Simulation summary

1. RuPtCuAl3 (Pmm2): GGA-PBEsol mass density 7.512 g/cc, mean distance to the closest neighbouring atom 2.455 angstrom, lattice constant a 4.013 angstrom, b 4.107 angstrom, lattice parameter c 5.909 angstrom, average Ru-site bond length (10 nearest neighbors) 2.776 angstrom
2. Co₇Ir (P4/mmm): GGA-PBEsol mass density 11.26 g/cc, mean distance to the closest neighbouring atom 2.418 angstrom, lattice constant a 4.084 angstrom, lattice parameter c 5.346 angstrom, first-shell ⟨d⟩ at the Co site 2.549 angstrom
3. cubic V₄GaS₈, +0.75% biaxial strain in the (001) plane: r²SCAN mass density 3.901 g/cc, mean distance to the closest neighbouring atom 2.270 angstrom, shortest bond length from Ga to its first coordination sphere 2.280 angstrom, distance from gallium to the furthest atom in its first coordination sphere 2.280 angstrom, ε_zz (z normal to the (001) plane) -0.618 %
4. Sm₃S₄ (I4̄3d): GGA-PBEsol mass density 6.525 g/cc, mean distance to the closest neighbouring atom 2.828 angstrom, lattice constant a 8.386 angstrom, average Sm-site bond length (8 nearest neighbors) 2.904 angstrom; vs experiment: density = 6.14 g/cm³, a = 8.556 Å (Th3P4 type)
5. HfReSe3Te (Pm): r2SCAN+rVV10 mass density 8.677 g/cc, mean distance to the closest neighbouring atom 2.589 angstrom, lattice constant a 6.154 angstrom, b 3.528 angstrom, lattice parameter c 12.86 angstrom, conventional unit-cell parameter β 90.50 degrees
6. Ni2PdSn2 (P3m1): r²SCAN mass density 9.391 g/cc, mean distance to the closest neighbouring atom 2.546 angstrom, lattice constant a 4.228 angstrom, lattice parameter c 5.268 angstrom, average Pd-site bond length (11 nearest neighbors) 2.782 angstrom
7. NiAgRu3 (Cm): GGA-PBEsol mass density 11.54 g/cc, mean distance to the closest neighbouring atom 2.548 angstrom, lattice constant a 8.883 angstrom, b 2.677 angstrom, lattice parameter c 6.591 angstrom, conventional unit-cell parameter β 120.4 degrees
8. PbGe6S2Se5 (C2/m): GGA-PBEsol mass density 5.988 g/cc, mean distance to the closest neighbouring atom 2.671 angstrom, lattice constant a 12.99 angstrom, b 3.938 angstrom, lattice parameter c 11.99 angstrom, conventional unit-cell parameter β 94.89 degrees